Within PBEsol ΔSCF on r2SCAN+rVV10 geometries, a surface Ge atom (bonded to 3 Ge, and to Mo of the adsorbate; 0.5 Å below the adsorbate-free surface's top heavy atom) beside the adsorbed product of the step MoO2Cl2 → MoO2Cl* + Cl* on unpassivated germanium (100) in the p(2×2) tilted-dimer structure (0.78 nm⁻² coverage) (remark: its lab check passed, but had no case like this; a 3p hole stands in for the 3d one; the product may have lower forms) is found to have a core-level Ge 3d5/2 binding energy (from the vacuum level of the adsorbate-free surface, calibrated to one measured line) of 33.80 eV and a core-level Ge 3d5/2 binding-energy shift (relative to the substrate's own line) of -0.02 eV.
A Ge atom (in GeH; bonded to H, and to 3 Co of the surface) of reacted GeH4 (split into GeH (on Co) and 3 × H (on Co)) on uncovered (0001) face of cobalt (1.19 nm⁻² coverage) was studied in PBEsol ΔSCF on r2SCAN+rVV10 geometries (remark: its lab check passed, but had no case like this; a 3p hole stands in for the 3d one; other products may be lower), where its core-level Ge 3d5/2 binding energy (from the Fermi level, calibrated to one measured line) equals 29.03 eV.
Within r2SCAN ΔSCF on r2SCAN+rVV10 geometries, a Ge atom (bonded to 4 C) of gaseous tetraethylgermane (GeEt4) (isolated molecule) (remark: a 3p hole stands in for the 3d one) is found to have a core-level Ge 3d5/2 binding energy (from the vacuum level, calibrated to one measured line) of 34.90 eV, a core-level Ge 3d5/2 binding-energy shift (relative to Ge bonded to 4 H in gaseous GeH4) of -1.95 eV, an initial-state part of the Ge 3d5/2 shift (relative to Ge bonded to 4 H in gaseous GeH4) of -1.05 eV and a final-state (screening) part of the Ge 3d5/2 shift (relative to Ge bonded to 4 H in gaseous GeH4) of -0.90 eV.
A Ge atom (bonded to 4 C) of gaseous tetramethylgermane (GeMe4) (isolated-molecule calculation) was studied in HSE06 ΔSCF on r2SCAN+rVV10 geometries (remark: a 3p hole stands in for the 3d one), where its core-level Ge 3d5/2 binding energy (from the vacuum level, calibrated to one measured line) equals 35.43 eV and its core-level Ge 3d5/2 binding-energy shift (relative to Ge bonded to 4 H in gaseous GeH4) equals -1.42 eV.
Within r2SCAN ΔSCF on r2SCAN+rVV10 geometries, a surface Ge atom (bonded to 2 H and 2 Ge; 0.1 Å above the adsorbate-free surface's top heavy atom) beside reacted H2O2 (split into 2 × OH (on Si)) on dimerized (100) surface of Si$_{0.5}$Ge$_{0.5}$ with (2×1) periodicity and one hydrogen atom adsorbed on each dimer atom (0.82 nm⁻² coverage) (remark: one random arrangement of the alloy; a 3p hole stands in for the 3d one; other products may be lower) is found to have a core-level Ge 3d5/2 binding energy (from the vacuum level of the adsorbate-free surface, calibrated to one measured line) of 34.24 eV, a core-level Ge 3d5/2 binding-energy shift (relative to the substrate's own line) of 0.60 eV, an initial-state part of the Ge 3d5/2 shift (relative to the substrate's own line) of 0.22 eV and a final-state (screening) part of the Ge 3d5/2 shift (relative to the substrate's own line) of 0.38 eV.
A Ge atom (bonded to 2 Cl, and to O of the surface) of intact adsorbed GeCl2 on hydroxylated α-Al$_{2}$O$_{3}$(0001) slab carrying 15.3 bridging OH groups per square nanometer of surface (0.73 nm⁻² coverage) was studied in PBEsol ΔSCF on r2SCAN+rVV10 geometries (remark: its lab check passed, but had no case like this; a 3p hole stands in for the 3d one), where its core-level Ge 3d5/2 binding energy (from the vacuum level of the adsorbate-free surface, calibrated to one measured line) equals 35.27 eV.
Within RPBE ΔSCF on r2SCAN+rVV10 geometries, a Ge atom (bonded to 2 Cl) of gaseous germanium dichloride (GeCl2) (isolated-molecule calculation) (remark: a 3p hole stands in for the 3d one) is found to have a core-level Ge 3d5/2 binding energy (from the vacuum level, calibrated to one measured line) of 38.37 eV and a core-level Ge 3d5/2 binding-energy shift (relative to Ge bonded to 4 H in gaseous GeH4) of 1.51 eV.
Within RPBE ΔSCF on r2SCAN+rVV10 geometries, a Ge atom (bonded to 4 F) of gaseous germanium tetrafluoride (GeF4) (isolated-molecule calculation) (remark: a 3p hole stands in for the 3d one) is found to have a core-level Ge 3d5/2 binding energy (from the vacuum level, calibrated to one measured line) of 40.81 eV and a core-level Ge 3d5/2 binding-energy shift (relative to Ge bonded to 4 H in gaseous GeH4) of 3.96 eV.